Simulation summary

crystal & symmetry & system & theory & remark & result \\
\hline
α-As2Te3 & C2/m & O on Te's site, on the 4i site with 3 As neighbours at a mean 2.82 Å & r²SCAN+rVV10 with HSE06 band edges & a lower state may be missing; a charge may not be stable; a further charge may be stable; this method missed its lab check & highest stable charge q 0.00 e; minimum stable charge q_min -2 e \\
free-standing HfO₂ slab (parent phase: tetragonal P42/nmc, orientation: (110), cation layers: 6) & - & indices based on a 3.6 × 3.6 × 5.2 Å unit cell, 1×2 supercell, no adsorbates, symmetry imposed & HSE06 on r²SCAN+rVV10 geometries & this method missed its lab check; keeps its phase only while its symmetry is held; the k-mesh can miss a band edge & bulk-referenced ionization potential (average of the two surfaces) 9.31 eV \\
bare Ru(0001) surface & - & reaction Ru(EtCp)2 → C14H17Ru* + H* (by C-H scission; Ru(EtCp)2 = bis(ethylcyclopentadienyl)ruthenium) at a full inhibitor layer of isopropanol (bound by iPrOH → C3H7O* + ½ H2; 3.8 per nm²), less one molecule per cell,, cell footprint 1.57 nm² & r²SCAN+rVV10 & not checked against measurements; a lower path may exist; the inhibitors move aside, over an unknown barrier; the top may be a constrained point on the way into the layer & TS energy relative to separated reactants 0.58 eV; transition-state energy relative to the adsorbed state 1.49 eV; transition-state energy difference between the inhibited and uninhibited surfaces (inhibited − uninhibited, each at its best site) 2.87 eV \\
Ge(100)-(2×1):H with one H per dimer atom & - & reaction Ge-H* + SiH3Cl → Ge-SiH2Cl* + H2, cell footprint 1.28 nm² & ωB97M-V//r²SCAN+rVV10 & r2SCAN+rVV10 missed its lab check on barriers & transition-state energy relative to the adsorbed state 2.29 eV; TS energy relative to separated reactants 1.94 eV \\
single Mg atom on free-standing graphene with a six-atom vacancy (one ring removed) whose 6 edge atoms are substituted by N & - & as adsorbed, periodic sheet model with 66 atoms & r²SCAN+rVV10 & - & Φ (atom side) 3.92 eV \\
amorphous oxide with a metal composition of In:Ga:Zn = 5:1:3 & - & O atom (bonded to 3 In and 1 Ga; 3.71 Å from the defect) at interstitial H (charge -1; as a hydroxyl; nearest metals Ga at 2.4 Å, Ga at 2.6 Å, Zn at 2.6 Å, In at 2.7 Å and In at 2.8 Å) & r2SCAN meta-GGA & such values missed their lab check; a learned potential made the glass; it may ionize in a larger cell; metals trap two of the electrons, and in HSE06 such forms are almost never as stable as charge +1; includes a lasting rearrangement of the glass & ¹⁷O quadrupole coupling constant (C_Q) 2.34 MHz; asymmetry parameter η of the electric field gradient tensor 0.86 \\
amorphous In-Ga oxide (In:Ga = 3:1) & - & O atom (neighbours Ga at 1.91 Å (which has 4 O), Ga at 1.98 Å (4 O), In at 2.23 Å (5 O), In at 2.27 Å (5 O)), defect-free, quenched sample 1 & LAK ΔSCF on r²SCAN geometries & not checked against measurements; a learned potential made the glass & O 1s core-level binding energy shift relative to the O average in the defect-free film 0.97 eV \\
TiO₂ in the rutile structure with Hf occupying 1 of the Ti sites in 8 formula units & - & (110) film coherently strained to RuO₂, space group P1, ideal rutile axes with a ≤ b & DFT (PBEsol) & not checked against measurements; functionals disagree on how polar it is; for one orientation of the dopants; undoped rutile TiO2 comes out much too soft; includes local shifts around the defects & mean polar displacement Δ_Ti along a 0.023 Å; polar displacement parallel to b averaged over titanium sites 0.007 Å; site-averaged Ti polar displacement δ_c 0.049 Å \\
gaseous Sc(acac)3 & - & acac: acetylacetonate & PBE0-D3(BJ) & - & Sc–O distance, centre to ligand 2.087 Å; intrinsic atomic orbital (IAO) charge on the central Sc 1.48 e; q(Sc) from Bader analysis, central atom 2.22 e \\
elemental silicon (Si) & - & niobium at an interstitial site (Nbᵢ), charge +2, spin 3/2, about Td symmetry, nucleus: Si with 4 Si at 2.36 Å, 9.73 Å from the atom with the most spin, mean of 12 alike & HSE06 hybrid DFT & sensitive to the k-mesh & atomic spin population (Voronoi partitioning) 0.002 electrons; local p-channel spin population (PAW-sphere projection) 0.001 electrons \\
six-coordinated surface site of ScF₃(100) & - & reaction ScI* + F* + SiI4(g) → ScI2* + SiFI3(g) at a top Sc atom (originally bonded to 6 F), simulation cell with a 1.62 nm² cross-section parallel to the surface & HSE06-D3(BJ)//r²SCAN+rVV10 & not checked against measurements & energy of reaction for ligand uptake -0.52 eV \\
ordered Hf₀.₅Zr₀.₅O₂ & P-1, triclinic & zinc at an interstitial site (Znᵢ), ordered alloy & HSE06 hybrid DFT & a further charge may be stable; a lower state may be missing; this method missed its lab check & highest stable charge q 2 e; minimum stable charge q_min 0.00 e \\
pristine TiN(100) & - & reaction SiH3(NSi2H6) → SiH3* + NSi2H6*, cell footprint 1.16 nm² & RPBE//r²SCAN+rVV10 & r2SCAN+rVV10 missed its lab check on barriers; from a constrained structure, not a true saddle & transition-state energy relative to the adsorbed state 0.01 eV; TS energy relative to separated reactants 0.19 eV \\
the gas-phase dissociative electron attachment e⁻ + WO2Et2 → WO2Et + C2H5⁻ & - & - & ωB97M-V//ωB97X-D3(BJ) & not checked against measurements & thermochemical threshold at 0 K 3.43 eV \\
amorphous oxide with a metal composition of In:Ga:Zn = 2:2:1 & - & Ga atom (bonded to 4 O; 3.11 Å from the defect) at interstitial H (charge -1; as a hydroxyl; nearest metals In at 2.6 Å, In at 2.8 Å, In at 2.9 Å, Ga at 3.0 Å and In at 3.1 Å) & HSE06 on r²SCAN geometries & such values missed their lab check; a learned potential made the glass; the structure isn't a minimum in HSE06; metals trap two of the electrons, and in HSE06 such forms are almost never as stable as charge +1; includes a lasting rearrangement of the glass & gallium-71 quadrupolar coupling C_Q 13.2 MHz \\
OH/NH-covered β-Si₃N₄(0001), with 6.0 OH nm⁻² and 6.0 NH nm⁻² & - & reaction O-H* + Ru(cymene)(chd) → O-Ru(cymene)(chd·H)* (Ru(cymene)(chd) = (1,3-cyclohexadiene)(p-cymene)ruthenium), cell footprint 1.50 nm² & ωB97M-V//r²SCAN+rVV10 & not checked against measurements; the slab has a lower form & reaction energy from the separated reactants to the adsorbed products -0.49 eV \\
gas-phase reaction SnMe4 + H2O → SnMe3(OH) + CH4 & - & - & PBE0-D3(BJ) & not checked against measurements & heat of reaction at 298 K (ΔH, negative if exothermic) -47.4 kJ mol⁻¹; ΔS of reaction at T = 298 K and p = 1 bar 14 J/(mol K) \\
reaction Ti(N(CH3)2)3(Cp)* → Ti(cyclo[CCHCHCHCH])(N(CH3)2)3* + H* on Si-terminated C54-TiSi2(111) & - & - & optB88-vdW//rev-vdW-DF2 & this method puts whole depositions too far uphill; the surface itself rearranges & ΔE_rxn (species adsorbed separately) 0.07 eV \\
formation of [Au(C₂H₃N₃)(H₂O)₃]³⁺ from [Au(H₂O)₄]³⁺ and C₂H₃N₃ in water with loss of H₂O & - & ligand, in any protonation state: 1,2,4-triazole & LC-ωPBE-D3(BJ)/SMD//B3LYP-D4 with no outer waters & the same calculation in ωB97M-V/SMD missed its lab check; the method's mean absolute error on like measurements is 8.8 log units & log₁₀ K_bind (25 °C) 17.5 \\
a-TiO₂ with a surface OH coverage of 4.1 per nm² & - & HfCl4 adsorbed on a full inhibitor layer of ethanol (bound by EtOH + OH* → C2H5O* + H2O; 4.1 per nm²), cell footprint 1.46 nm² & transition-state theory on ωB97M-V//r²SCAN+rVV10 & not checked against measurements; one patch of a glass that a learned potential made; with estimated vibrations & activation energy of non-dissociative desorption at 250 °C (Arrhenius) 1.94 eV; log10 k_des (k_des in s⁻¹) for desorption of the intact molecule at 150 °C -4.6; log10 k_des (k_des in s⁻¹) for desorption of the intact molecule at 250 °C -0.1; log10 k_des (k_des in s⁻¹) for desorption of the intact molecule at 350 °C 2.9 \\
the reaction Al(CH3CH(CH2)CH3)2* → Al(CH3CH(CH2)CH3)* + CH3CH(CH2)CH3* on Al/Co-terminated CoAl(110) & - & - & r²SCAN+rVV10//rev-vdW-DF2 & the same calculation in rev-vdW-DF2 missed its lab check; the slab's lower magnetic state isn't used & energy barrier for the surface reaction from the adsorbed initial state 0.24 eV \\
hydroxylated α-Al2O3(0001), with 15.3 bridging OH per nm² & - & band of the O-H stretch of hydrogen-bonded OH bonded to two Al (one mode per cell) at the reacting site after the step O-H* + MoOCl4 → O-MoOCl3* + HCl, 1.4 nm² cell & rev-vdW-DF2 & not checked against measurements; the product may have lower forms & out-of-plane IR intensity per cell 1.5 km/mol \\
Y/Ti co-doped o-HfO₂ (nonpolar Pbcn, 6.25 cation% Y, 3.12 cation% Ti, 1.56% of O sites vacant for charge compensation) & - & zero stress, one Hf₂₉Y₂TiO₆₃ special quasirandom structure (SQS) & DFT (PBEsol) & not checked against measurements & calculated band gap (counting any defect levels) 3.39 eV \\
gas-phase reaction InCp + NH3 → In(NH2) + CpH & - & - & transition-state theory on CCSD(T)//PBE0-D3(BJ) & not checked against measurements; the saddle lies below the separated products; the barrier from the reactants' complex may be much higher & base-10 logarithm of the per-molecule reaction rate in s⁻¹ at 200 °C and p(co-reactant) = 100 Pa -9.6; base-10 logarithm of the per-molecule reaction rate in s⁻¹ at 300 °C and p(co-reactant) = 100 Pa -7.4; base-10 logarithm of the per-molecule reaction rate in s⁻¹ at 400 °C and p(co-reactant) = 100 Pa -5.8 \\
the gas-phase reaction WCl5 → WCl4 + Cl & - & - & a collision-limit estimate on ωB97M(2)//PBE0-D3(BJ) & not checked against measurements; spin-orbit coupling is treated only roughly & log10 of an upper bound on the high-pressure rate constant in s⁻¹ at 200 °C -12.9; log10 of an upper bound on the high-pressure rate constant in s⁻¹ at 300 °C -7.8; log10 of an upper bound on the high-pressure rate constant in s⁻¹ at 400 °C -4.2 \\
free-standing ZrO₂ slab (parent phase: tetragonal P42/nmc, orientation: (112), cation layers: 8) & - & indexed with a = 3.6 Å, b = 3.6 Å, c = 5.2 Å, coverage of 4 H₂O per 37 Å² on each surface & r²SCAN on r²SCAN+rVV10 geometries & the same calculation in r2SCAN+rVV10 missed its lab check; it may have no barrier to the lower form; only metastable & surface energy σ (mean of both faces, relative to the crystal and free H2O at 0 K) -0.61 J m-2; energy of adsorption on the initially bare film, per H₂O (negative when energetically favoured) -1.340 eV \\
wurtzite AlN with 2.08% Mg on the cation sublattice and 2.08% O on the anion sublattice & - & zero stress, one Al₄₇MgN₄₇O special quasirandom structure (SQS) & r2SCAN meta-GGA & the same calculation in HSE06 missed its lab check & calculated band gap (counting any defect levels) 4.72 eV \\
surface-bound SiHBr₃ on (210)-oriented TiSi (silicon termination, axial lengths b < c < a) & - & - & rev-vdW-DF2 & some starts fell apart, so it may be short-lived & minimum adsorbate–surface Br–Ti distance 2.67 Å; minimum adsorbate–surface Si–Ti distance 2.50 Å; shortest Si(adsorbate)–Si(surface) bond length 2.83 Å; minimum adsorbate–surface H–Ti distance 1.81 Å; length of the longest Br-Si bond within the adsorbed species 2.47 Å; silicon–hydrogen bond length in the adsorbate 1.67 Å \\
(01-12) face of α-AlF₃ after addition of one AlF₃ formula unit & - & ligand transfer F* + NbCl5 → Cl* + NbFCl4, which hands Cl to the added Al atom (originally bonded to 5 F), simulation cell with a 1.92 nm² cross-section parallel to the surface & r²SCAN+rVV10 & - & d_Cl-Al (new bond, product) 2.06 Å \\
amorphous In-Ga-Zn oxide (In:Ga:Zn = 1:3:2) & - & Ga atom (neighbours O at 1.86, 1.89, 1.95 and 2.11 Å; H at 1.70 Å; nearest metal Zn at 2.87 Å; 1.7 Å from the defect) at an O vacancy holding one H (charge -1; as H on metal; the missing O was bonded to 3 Ga and 1 Zn; nearest metals Ga at 2.0 Å, Ga at 2.2 Å, Ga at 2.4 Å, Zn at 2.4 Å and Ga at 3.0 Å) & HSE06 ΔSCF on r²SCAN geometries & not checked against measurements; a learned potential made the glass; it may ionize in a larger cell; metals trap two of the electrons, and in HSE06 such forms are almost never as stable as charge +1; includes a lasting rearrangement of the glass; without the cell's charged background, about 0.2 eV higher per unit of positive charge & Ga 2p core-level binding energy shift relative to the Ga average in the defect-free film -0.13 eV \\
SiHCH₃(a) → CH₃(a) + SiH(a), CoSi(100), Co/Si termination & - & - & rev-vdW-DF2 & - & transition-state C–Si bond length for the bond being broken 2.49 Å; magnitude of the TS imaginary frequency with the slab atoms held fixed 92 1/cm; net Bader charge of the adsorbate at the transition state 0.13 e; ZPE difference between transition state and initial state -0.01 eV \\
amorphous SiO₂ with 4.1 Si-CH₃ groups/nm² & - & C atom (in C6H10; bonded to 2 H and 2 C; one of 2 alike) of reacted 3-hexyne (turned into C7H13 (with CH3 from the slab, on Si)), surface coverage 0.69 nm⁻² & PBEsol ΔSCF on r²SCAN+rVV10 geometries & not checked against measurements; one small patch, and a learned potential made the glass; other products may be lower & core-level C 1s binding-energy shift (relative to C bonded to 2 H and 2 C in gaseous hexyne) -1.88 eV \\